Relaxed structures from a DFT study of C on Sb's site at the Al core of the 30° Shockley partial in AlSb (F-43m)

They can include metastable forms and reference structures, such as a clean host or a free molecule. Learned potentials proposed many of the starting structures, and made any amorphous part.

The defect in the dipole's cell (Al288CSb287, charge +1), relaxed in r2SCAN:
576
Lattice="23.3494 -21.4254 1.0394 22.1577 21.4254 -0.9375 0 0 17.4789" pbc="T T T"
Sb 13.605 10.271 -0.403
Al 31.301 11.125 -0.33
Al 16.137 11.183 -0.28
Sb 16.152 13.88 -0.275
Sb 18.725 6.698 -0.209
Sb 26.314 6.669 -0.172
Al 21.257 7.571 -0.174
Al 28.831 7.552 -0.23
Sb 21.224 10.247 -0.194
Sb 28.793 10.224 -0.24
Al 23.752 11.126 -0.188
Sb 23.751 13.803 -0.155
Al 18.706 14.715 -0.174
Al 26.271 14.688 -0.186
Sb 23.877 3.109 -0.081
Al 18.8 4.022 -0.132
Al 26.394 3.996 -0.106
Sb 18.783 17.389 -0.081
Sb 26.294 17.365 -0.106
Al 21.315 18.293 -0.056
Sb 14.117 -0.487 0.139
Sb 21.5 -0.445 0.068
Al 24.018 0.436 0.051
Al 16.574 0.462 0.053
Al 14.143 -3.171 0.3
Al 29.284 -3.118 0.263
Sb 31.909 -7.561 0.427
Sb 34.461 -3.916 0.426
Al 11.688 -6.875 0.499
Al 34.438 -6.61 0.533
Sb 11.713 -4.242 0.506
Sb 9.139 -7.643 0.639
Al 6.642 -3.155 0.766
Al 37.014 -3.05 0.908
Sb 6.685 -0.46 0.924
Al 4.234 0.486 1.034
Sb 44.813 -0.446 1.125
Sb 37.186 -0.383 1.161
Al 42.285 0.452 1.156
Sb 4.597 3.142 1.311
Al 7.169 4.012 1.389
Al 37.591 4 1.525
Sb 7.232 6.691 1.493
Sb 37.629 6.679 1.634
Al 9.784 7.551 1.703
Sb 12.436 3.078 1.826
Sb 35.077 3.225 1.816
Al 32.603 7.588 1.797
Sb 32.577 10.253 1.829
Al 12.338 11.176 1.765
Sb 14.905 6.695 1.869
Sb 30.104 6.667 1.944
Sb 17.413 10.278 1.921
Sb 10.427 -0.671 1.998
Al 14.964 4.015 1.956
Al 30.18 3.991 2.006
Sb 22.526 6.679 2.022
Al 17.438 7.594 1.956
Al 25.05 7.558 2.013
Sb 25.011 10.233 1.996
Al 19.954 11.141 1.986
Al 27.532 11.113 1.953
Sb 19.965 13.819 2.016
Sb 27.519 13.785 1.983
Al 22.495 14.705 2.036
Sb 20.077 3.126 2.078
Sb 27.67 3.102 2.08
Al 22.604 4.004 2.092
Sb 22.549 17.384 2.125
Al 25.074 18.284 2.104
Sb 25.327 -0.456 2.229
Sb 32.748 -0.468 2.157
Al 27.847 0.43 2.189
Al 22.889 -17.396 2.335
Sb 17.737 -0.444 2.298
Al 12.815 0.449 2.255
Al 20.247 0.454 2.254
Sb 20.363 -18.302 2.359
Sb 22.98 -14.721 2.433
Al 25.509 -13.826 2.446
Sb 22.935 -4.012 2.381
Al 17.882 -3.12 2.408
Al 25.46 -3.129 2.388
Al 17.966 -13.824 2.489
Sb 17.978 -11.15 2.529
Sb 25.541 -11.149 2.482
Al 20.492 -10.254 2.48
Al 28.075 -10.263 2.531
Sb 20.473 -7.578 2.466
Sb 28.07 -7.585 2.505
Al 22.994 -6.688 2.451
Sb 15.38 -4.032 2.5
Sb 30.567 -4.018 2.492
Al 33.096 -3.094 2.547
Al 15.424 -6.71 2.551
Al 30.604 -6.694 2.588
Al 10.399 -3.288 2.618
Al 35.098 0.664 2.565
Sb 33.161 -11.179 2.693
Al 12.94 -10.298 2.678
Sb 12.925 -7.634 2.711
Sb 35.709 -7.554 2.747
Al 7.876 -6.765 2.84
Sb 7.884 -4.098 2.901
Al 38.253 -6.687 2.971
Al 8.144 0.455 3
Sb 38.31 -4.01 3.068
Al 40.871 -3.144 3.149
Sb 3.041 -0.456 3.217
Al 0.538 0.46 3.262
Sb 41.122 -0.475 3.364
Al 38.623 0.398 3.374
Sb 8.491 3.081 3.56
Sb 38.794 3.085 3.709
Al 36.385 7.573 3.843
Al 11.071 3.913 3.944
Sb 11.068 6.617 3.918
Al 33.878 4.162 4.003
Sb 33.842 6.798 4.002
Al 13.603 7.56 4.033
Sb 13.604 10.255 3.976
Al 31.32 11.117 4.037
Al 28.843 7.559 4.134
Sb 28.802 10.232 4.126
Al 16.142 11.15 4.108
Sb 16.161 13.834 4.135
Sb 16.254 3.122 4.183
Sb 31.433 3.097 4.193
Al 18.788 4.019 4.241
Sb 18.714 6.7 4.163
Sb 26.327 6.669 4.194
Al 21.25 7.57 4.198
Sb 21.222 10.248 4.175
Al 23.75 11.131 4.182
Sb 23.756 13.812 4.213
Al 18.702 14.704 4.207
Al 26.281 14.698 4.183
Sb 23.886 3.11 4.285
Al 26.403 3.994 4.26
Sb 18.76 17.382 4.303
Sb 26.332 17.38 4.262
Al 21.295 18.283 4.324
Sb 29.033 -0.468 4.433
Sb 21.552 -0.447 4.426
Al 24.064 0.439 4.409
Al 31.532 0.404 4.363
Sb 24.139 -18.291 4.518
Al 26.681 -17.387 4.539
Al 16.411 0.456 4.45
Al 19.131 -17.407 4.569
Sb 26.77 -14.712 4.635
Al 21.725 -13.825 4.627
Sb 24.259 -7.579 4.646
Sb 19.156 -4.017 4.588
Sb 26.735 -4.023 4.598
Al 21.668 -3.122 4.558
Al 29.264 -3.131 4.644
Sb 13.88 -0.468 4.564
Sb 19.209 -14.727 4.664
Al 29.312 -13.826 4.707
Sb 21.749 -11.147 4.664
Sb 29.354 -11.143 4.73
Al 16.724 -10.266 4.726
Al 24.273 -10.256 4.663
Sb 16.702 -7.593 4.719
Al 19.213 -6.693 4.654
Al 26.789 -6.698 4.677
Al 14.1 -3.14 4.675
Sb 14.225 -11.19 4.822
Sb 31.912 -7.561 4.798
Sb 34.476 -3.917 4.799
Al 31.895 -10.254 4.853
Al 11.63 -6.706 4.879
Al 34.446 -6.62 4.9
Sb 11.593 -4.006 4.89
Sb 9.136 -7.635 5.008
Al 6.703 -3.16 5.132
Sb 6.941 -0.472 5.239
Al 35.107 0.687 5.226
Al 37.053 -3.106 5.256
Al 4.402 0.455 5.369
Sb 44.8 -0.46 5.541
Al 42.304 0.454 5.605
Sb 37.446 -0.473 5.657
Sb 4.618 3.126 5.671
Al 7.181 4.002 5.74
Al 37.608 4.052 5.924
Sb 7.239 6.684 5.851
Sb 37.636 6.713 6.024
Sb 35.12 3.193 6.136
Al 9.788 7.551 6.066
Al 12.337 11.181 6.137
Sb 12.396 3.052 6.22
Sb 14.893 6.677 6.248
Al 32.599 7.602 6.222
Sb 32.578 10.263 6.219
Al 14.943 3.99 6.337
Sb 30.099 6.677 6.319
Al 17.429 7.583 6.338
Sb 17.41 10.269 6.314
Al 27.533 11.105 6.321
Sb 20.084 3.125 6.441
Al 30.165 4.004 6.361
Sb 22.529 6.676 6.387
Al 25.054 7.554 6.377
Sb 25.012 10.228 6.361
Al 19.952 11.135 6.359
Sb 19.967 13.815 6.392
Sb 27.515 13.777 6.355
Al 22.497 14.704 6.407
Sb 32.977 -0.404 6.507
Sb 27.659 3.103 6.457
Al 22.61 4.002 6.458
Sb 22.555 17.383 6.491
Al 25.08 18.289 6.463
Sb 17.768 -0.451 6.599
Sb 25.295 -0.459 6.631
Al 27.804 0.431 6.615
Al 20.271 0.453 6.586
Al 22.892 -17.389 6.717
Sb 20.368 -18.296 6.752
Sb 22.98 -14.714 6.807
Al 25.508 -13.815 6.82
Sb 20.472 -7.575 6.845
Al 22.994 -6.688 6.828
Sb 15.383 -4.042 6.84
Sb 22.933 -4.012 6.76
Al 17.883 -3.126 6.761
Al 25.458 -3.131 6.768
Al 12.664 0.431 6.806
Al 17.98 -13.814 6.866
Sb 17.982 -11.142 6.908
Sb 25.545 -11.138 6.852
Al 28.08 -10.252 6.905
Al 20.497 -10.25 6.856
Sb 28.082 -7.572 6.876
Al 15.43 -6.719 6.905
Sb 30.593 -3.994 6.859
Al 33.127 -3.056 6.917
Al 12.949 -10.32 7.01
Sb 12.932 -7.652 7.004
Al 30.618 -6.676 6.959
Sb 33.162 -11.178 7.062
Sb 35.703 -7.548 7.125
Al 7.872 -6.78 7.217
Al 10.373 -3.283 7.19
Sb 7.864 -4.116 7.305
Al 38.248 -6.687 7.361
Sb 38.292 -4.006 7.479
Al 40.851 -3.142 7.537
Sb 3.078 -0.449 7.533
Al 7.991 0.485 7.55
Al 0.567 0.46 7.625
Sb 10.363 -0.663 7.803
Sb 41.053 -0.464 7.793
Sb 8.455 3.115 7.949
Al 38.551 0.455 7.974
Sb 38.771 3.129 8.134
Al 36.38 7.578 8.238
Al 11.05 3.934 8.326
Sb 11.061 6.635 8.293
Al 33.895 4.007 8.37
Sb 33.874 6.683 8.373
Al 13.6 7.574 8.406
Sb 13.605 10.272 8.35
Al 31.305 11.117 8.416
Sb 16.276 3.12 8.549
Sb 18.726 6.697 8.532
Al 28.833 7.548 8.512
Sb 21.226 10.245 8.545
Sb 28.794 10.221 8.498
Al 23.753 11.124 8.55
Al 16.137 11.18 8.492
Sb 16.15 13.878 8.54
Sb 31.405 3.126 8.561
Al 18.8 4.022 8.607
Al 26.397 3.993 8.638
Sb 26.316 6.667 8.568
Al 21.258 7.569 8.566
Sb 23.752 13.801 8.582
Al 18.703 14.713 8.578
Al 26.272 14.686 8.552
Sb 26.295 17.363 8.632
Al 31.664 0.472 8.676
Sb 23.879 3.108 8.659
Sb 18.776 17.392 8.673
Al 21.31 18.29 8.693
Sb 21.505 -0.446 8.81
Sb 29.144 -0.45 8.784
Al 24.024 0.435 8.801
Al 16.573 0.461 8.791
Sb 24.15 -18.29 8.89
Al 26.693 -17.389 8.901
Al 21.653 -3.12 8.93
Sb 14.117 -0.488 8.876
Al 19.129 -17.401 8.96
Sb 19.211 -14.724 9.046
Sb 26.776 -14.712 8.999
Al 21.729 -13.822 9.002
Sb 21.756 -11.144 9.037
Al 24.281 -10.25 9.037
Sb 24.271 -7.573 9.017
Al 19.199 -6.69 9.027
Al 26.803 -6.686 9.048
Sb 19.137 -4.013 8.961
Sb 26.756 -4.009 8.969
Al 14.143 -3.172 9.038
Al 29.292 -3.119 9.016
Al 29.32 -13.832 9.072
Sb 29.357 -11.147 9.099
Al 16.712 -10.267 9.102
Sb 16.684 -7.591 9.094
Sb 14.202 -11.171 9.202
Al 31.896 -10.251 9.222
Sb 31.911 -7.557 9.171
Al 11.689 -6.878 9.234
Sb 11.713 -4.245 9.242
Sb 34.457 -3.902 9.189
Al 34.439 -6.601 9.277
Sb 9.141 -7.649 9.379
Al 6.642 -3.156 9.503
Al 37.024 -3.075 9.675
Sb 6.686 -0.46 9.664
Al 4.236 0.488 9.774
Sb 44.806 -0.449 9.92
Al 42.273 0.446 10.024
Sb 4.601 3.145 10.05
Al 7.172 4.019 10.129
Sb 37.282 -0.449 10.168
Sb 7.236 6.699 10.234
Al 37.594 4.017 10.39
Sb 37.634 6.69 10.413
Al 9.788 7.564 10.444
Al 12.341 11.208 10.511
Sb 12.437 3.077 10.565
Sb 35.095 3.178 10.585
Sb 14.907 6.693 10.611
Al 32.608 7.576 10.568
Sb 32.58 10.244 10.577
Sb 10.429 -0.672 10.73
Al 14.966 4.013 10.696
Sb 30.103 6.67 10.69
Al 17.441 7.587 10.702
Sb 25.013 10.231 10.733
Sb 17.42 10.27 10.676
Al 19.958 11.139 10.727
Al 27.533 11.111 10.691
Sb 27.521 13.783 10.72
Sb 20.078 3.122 10.815
Sb 27.666 3.102 10.828
Al 22.603 4.002 10.831
Al 30.173 3.995 10.771
Sb 22.527 6.677 10.76
Al 25.05 7.557 10.752
Sb 19.971 13.817 10.759
Al 22.501 14.7 10.776
Al 25.079 18.282 10.843
Sb 32.818 -0.435 10.933
Sb 22.556 17.378 10.865
Sb 25.338 -0.453 10.982
Sb 17.735 -0.446 11.036
Al 12.816 0.449 10.992
Al 27.863 0.431 10.965
Al 20.244 0.452 10.992
Sb 20.364 -18.304 11.14
Al 22.893 -17.394 11.09
Sb 22.937 -4.01 11.122
Al 17.88 -3.121 11.147
Al 25.463 -3.126 11.133
Sb 22.983 -14.718 11.18
Al 17.974 -13.823 11.25
Al 25.513 -13.821 11.19
Sb 25.548 -11.142 11.224
Al 20.495 -10.252 11.225
Sb 20.474 -7.577 11.208
Sb 28.084 -7.572 11.248
Al 22.995 -6.686 11.193
Sb 15.379 -4.034 11.238
Sb 30.594 -3.995 11.239
Sb 17.98 -11.149 11.275
Al 28.083 -10.251 11.274
Al 15.423 -6.712 11.289
Al 30.62 -6.671 11.335
Al 33.132 -3.06 11.345
Sb 33.168 -11.161 11.435
Al 12.94 -10.302 11.41
Sb 12.924 -7.637 11.445
Al 10.4 -3.288 11.353
Sb 35.715 -7.513 11.498
Al 35.184 0.65 11.451
Al 7.877 -6.765 11.576
Sb 7.885 -4.098 11.638
Al 8.151 0.458 11.735
Al 38.235 -6.587 11.766
Sb 38.264 -3.878 11.937
Al 40.849 -3.128 11.894
Sb 3.059 -0.459 11.962
Al 0.562 0.462 12.026
Sb 40.962 -0.456 12.195
Sb 8.496 3.085 12.297
Sb 38.753 2.987 12.558
Al 36.37 7.597 12.599
Al 38.349 0.235 12.716
Al 11.074 3.917 12.682
Sb 11.072 6.623 12.657
Sb 13.607 10.266 12.713
Al 33.908 4.097 12.791
Sb 33.852 6.75 12.758
Al 13.605 7.568 12.771
Al 31.317 11.123 12.776
Al 16.14 11.166 12.849
Sb 16.255 3.12 12.922
Sb 31.438 3.101 12.945
Sb 18.719 6.69 12.902
Sb 26.323 6.671 12.934
Al 21.253 7.568 12.937
Al 28.839 7.562 12.877
Sb 21.227 10.246 12.914
Sb 28.8 10.235 12.866
Al 23.755 11.129 12.92
Sb 16.162 13.856 12.877
Al 18.706 14.714 12.943
Al 26.286 14.696 12.921
Sb 23.882 3.111 13.025
Al 18.791 4.012 12.981
Al 26.396 3.996 13.004
Sb 23.763 13.808 12.951
Sb 18.763 17.389 13.04
Sb 26.338 17.378 12.999
Al 21.298 18.277 13.059
Sb 29.101 -0.453 13.194
Sb 21.546 -0.448 13.165
Al 24.056 0.44 13.15
Al 31.626 0.418 13.16
Al 16.409 0.454 13.188
Sb 24.154 -18.288 13.266
Al 19.091 -17.451 13.348
Al 26.695 -17.377 13.28
Sb 19.154 -4.017 13.328
Sb 26.743 -4.016 13.339
Al 21.666 -3.121 13.298
Sb 13.878 -0.468 13.302
Sb 19.196 -14.759 13.42
Sb 26.782 -14.7 13.377
Al 21.713 -13.838 13.372
Al 29.325 -13.805 13.448
Sb 21.746 -11.156 13.406
Al 24.272 -10.257 13.404
Sb 24.262 -7.578 13.386
Al 19.212 -6.692 13.394
Al 26.794 -6.692 13.417
Al 14.1 -3.14 13.412
Al 29.275 -3.121 13.388
Sb 29.375 -11.118 13.471
Al 16.721 -10.263 13.469
Sb 16.7 -7.591 13.458
Sb 31.962 -7.498 13.538
Sb 14.216 -11.171 13.563
Al 31.919 -10.205 13.592
Al 11.629 -6.704 13.613
Al 34.499 -6.483 13.64
Sb 11.592 -4.004 13.627
Sb 34.625 -3.746 13.557
Sb 9.134 -7.631 13.746
Al 6.707 -3.159 13.869
Sb 6.959 -0.473 13.975
Al 37.187 -2.436 14.12
Al 4.426 0.457 14.106
Al 35.628 0.456 14.07
Sb 44.797 -0.468 14.278
C 37.419 -0.435 14.387
Al 42.288 0.428 14.363
Sb 4.63 3.13 14.409
Al 7.19 4.009 14.477
Sb 7.247 6.692 14.589
Al 37.596 4.121 14.7
Sb 37.628 6.768 14.773
Al 9.794 7.564 14.802
Sb 35.184 3.071 14.873
Al 12.342 11.207 14.867
Sb 12.397 3.052 14.959
Sb 14.895 6.675 14.984
Al 32.596 7.603 14.953
Sb 17.417 10.261 15.039
Sb 32.574 10.265 14.954
Al 14.943 3.989 15.074
Al 30.16 4.003 15.106
Sb 22.529 6.678 15.128
Sb 30.095 6.678 15.057
Al 17.432 7.576 15.071
Al 25.052 7.556 15.118
Sb 25.012 10.23 15.102
Al 19.955 11.135 15.094
Al 27.532 11.107 15.062
Sb 19.974 13.814 15.124
Sb 27.515 13.779 15.096
Al 22.503 14.701 15.143
Sb 20.084 3.123 15.182
Sb 27.655 3.104 15.195
Al 22.608 4.003 15.199
Sb 22.561 17.379 15.227
Al 25.085 18.287 15.198
Sb 17.764 -0.451 15.338
Sb 33.166 -0.372 15.253
Al 27.802 0.431 15.343
Al 20.266 0.452 15.324
Sb 25.294 -0.458 15.363
Sb 20.38 -18.322 15.504
Al 22.894 -17.388 15.456
Sb 22.981 -14.715 15.548
Sb 22.931 -4.012 15.498
Al 17.882 -3.125 15.501
Al 25.455 -3.129 15.504
Al 12.664 0.431 15.546
Al 17.979 -13.803 15.612
Al 25.509 -13.812 15.559
Sb 17.983 -11.133 15.647
Sb 25.548 -11.135 15.591
Al 20.497 -10.247 15.596
Al 28.084 -10.245 15.643
Sb 20.473 -7.573 15.583
Sb 28.091 -7.565 15.613
Al 15.428 -6.715 15.644
Al 22.993 -6.687 15.566
Sb 15.382 -4.039 15.579
Sb 30.608 -3.982 15.595
Al 33.14 -3.025 15.636
Al 12.94 -10.303 15.75
Sb 12.927 -7.639 15.743
Al 30.629 -6.662 15.692
Sb 33.17 -11.162 15.797
Sb 35.708 -7.515 15.849
Al 10.374 -3.283 15.931
Al 7.871 -6.775 15.956
Sb 7.864 -4.112 16.045
Al 38.227 -6.585 16.053
Al 38.258 0.236 16.104
Sb 38.281 -3.877 16.16
Al 40.863 -3.111 16.273
Sb 3.1 -0.452 16.259
Al 0.595 0.46 16.341
Al 7.995 0.486 16.291
Sb 10.365 -0.664 16.548
Sb 40.899 -0.438 16.47
Sb 8.456 3.116 16.688
Sb 38.736 2.96 16.781
Sb 11.062 6.636 17.027
Al 36.362 7.612 16.975
Al 11.051 3.934 17.063
Al 33.916 3.992 17.058
Sb 33.871 6.678 17.089
Al 13.6 7.573 17.138
Sb 16.276 3.121 17.289
Sb 31.42 3.116 17.281
Al 31.685 0.452 17.354
Sb 29.152 -0.449 17.494
Sb 24.161 -18.292 17.624
Al 26.7 -17.387 17.636
Al 19.062 -17.451 17.674
Sb 26.778 -14.712 17.736
Al 21.709 -13.84 17.739
Sb 19.137 -4.011 17.7
Sb 26.752 -4.013 17.703
Al 21.652 -3.119 17.668
Sb 19.193 -14.759 17.776
Al 29.322 -13.833 17.809
Sb 21.748 -11.157 17.773
Sb 29.357 -11.149 17.836
Al 16.71 -10.259 17.84
Al 24.273 -10.258 17.774
Sb 16.684 -7.584 17.832
Sb 24.267 -7.579 17.754
Al 19.199 -6.687 17.765
Al 26.798 -6.69 17.782
Sb 14.194 -11.144 17.941
Al 31.896 -10.253 17.96
